{"formula": "zinc-blende GaAs", "sg": "F-43m", "case": "vacancy of Ga, charge 0, spin 3/2, about C3v symmetry, nucleus: As with 4 Ga at 2.45 to 2.47 Å, 4.02 Å from the atom with the most spin, mean of 3 alike", "xc": "DD-PBE0 on HSE06 geometries", "remark": "the isotropic part lacks core polarization", "isotropic hyperfine coupling to arsenic-75 [MHz]": 10.5, "⁷⁵As anisotropic hyperfine constant b (A∥ = a + 2b) [MHz]": 5.42}